Simulation summary

We ran r²SCAN on a neutral Sb-on-As antisite defect (SbAs) (site 3 of 4) in Ga2AlAs2Sb (Pm) (24-atom supercell) and found that its average nearest-neighbor outward relaxation at the defect site is 0.115 Å and its largest atomic shift in the host crystal is 0.159 Å.
When a neutral Ge-on-Si antisite defect (GeSi) in ordered Zr2Ge0.5Si0.5 (P4/mcc) (24-atom supercell) is calculated with r²SCAN, the average nearest-neighbor outward relaxation at the defect site is 0.019 Å and the largest atomic shift in the host crystal is 0.036 Å.
We ran r²SCAN on a neutral vacancy on the Sc sublattice (VSc) in Sc2HfIr9 (P4/mmm) (24-atom supercell) and found that its average nearest-neighbor outward relaxation at the defect site is -0.101 Å and its largest atomic shift in the host crystal is 0.164 Å.
We ran HSE06 on a neutral Sn-on-Pb antisite defect (SnPb) in Pb2SnS2Te (P-3m1) (24-atom supercell) and found that its average nearest-neighbor outward relaxation at the defect site is -0.104 Å and its largest atomic shift in the host crystal is 0.251 Å.